| Compound | Case | Functional | Remark | Energy relative to the wurtzite phase [meV per formula unit] |
|---|---|---|---|---|
| NaCl-type AlN with hafnium substituting for 4.17% of the cations and carbon for 4.17% of the anions | stress-free, Al$_{46}$Hf$_2$C$_2$N$_{46}$ SQS supercell, one configuration | HSE06 on r2SCAN+rVV10 geometries | the same calculation in r2SCAN+rVV10 missed its lab check | 293.2 |
| In-doped rocksalt Al$_{0.67}$Sc$_{0.33}$N with 2.08% of the cation sites substituted | stress-free, Al$_{31}$Sc$_{16}$InN$_{48}$ SQS supercell, one configuration | r2SCAN+rVV10 | this method missed its lab check | 114.5 |
| Zn+Ta co-substituted AlN in the zinc blende structure (cation site fractions: Zn 4.17%, Ta 2.08%) | stress-free, Al$_{45}$Zn$_2$TaN$_{48}$ SQS supercell, one configuration | DFT (PBEsol) | not checked against measurements | 52.5 |
| (Zn, O)-codoped Al$_{0.75}$Sc$_{0.25}$N in the layered hexagonal structure (buckling fixed at zero, 4.17% cation and 4.17% anion substitution, respectively) | stress-free, Al$_{34}$Sc$_{12}$Zn$_2$N$_{46}$O$_2$ SQS supercell, one configuration | r2SCAN meta-GGA | not checked against measurements | 140.8 |
| layered hexagonal (held flat) AlN with B on 25% of the cation sites, with the dopants filling whole columns along c | stress-free, Al36B12N48 cell | r2SCAN meta-GGA | not checked against measurements | 337.0 |
| Li+V co-substituted AlN in the zinc blende structure (cation site fractions: Li 4.17%, V 4.17%) | stress-free, Al$_{44}$Li$_2$V$_2$N$_{48}$ SQS supercell, one configuration | HSE06 on r2SCAN+rVV10 geometries | not checked against measurements; a structure has almost no gap, so the k-mesh may be too coarse | 84.2 |
| Sc-doped rocksalt GaN with 16.7% of the cation sites substituted | stress-free, Ga$_{40}$Sc$_8$N$_{48}$ SQS supercell, one configuration | HSE06 on r2SCAN+rVV10 geometries | the same calculation in r2SCAN+rVV10 missed its lab check | 675.5 |
| Sc-doped rocksalt GaN with 25% of the cation sites substituted | stress-free, Ga$_{36}$Sc$_{12}$N$_{48}$ SQS supercell, one configuration | r2SCAN+rVV10 | this method missed its lab check | 472.4 |
| In-doped layered hexagonal Ga$_{0.75}$Sc$_{0.25}$N (2.08% of cation sites, layers held flat) | stress-free, Ga$_{35}$Sc$_{12}$InN$_{48}$ SQS supercell, one configuration | r2SCAN+rVV10 | not checked against measurements | 267.9 |
| (Ca, Si)-codoped AlN in the rocksalt structure (8.33% and 8.33% of cation sites, respectively) | stress-free, Al$_{40}$Ca$_4$Si$_4$N$_{48}$ SQS supercell, one configuration | HSE06 on r2SCAN+rVV10 geometries | the same calculation in r2SCAN+rVV10 missed its lab check | 341.2 |
| zinc blende AlN with Mg on 2.08% of the cation sites and O on 2.08% of the anion sites | stress-free, one quasi-random Al47MgN47O cell | HSE06 on r2SCAN+rVV10 geometries | not checked against measurements | 54.1 |
| cubic rocksalt (B1) Al$_{0.75}$Sc$_{0.25}$N doped with silicon on 6.25% of the cation sites, charge-balanced by vacancies on 2.08% of the cation sites | stress-free, Al$_{32}$Sc$_{12}$Si$_3$N$_{48}$ SQS supercell, one configuration | r2SCAN+rVV10 | this method missed its lab check | 181.4 |